DFT results

ZrAuZn₂, thin film exposing the (110) face, ca. 9 Å thick, outermost zinc exchanged for gallium | PBEsol | electron work function 4.27 eV